| Formula | Symmetry | Case | Theory | Computed band gap [eV] |
|---|---|---|---|---|
| Mg2ZnO3 | Immm | -2.4% biaxial strain in the (010) plane | DFT (PBEsol) | 3.04 |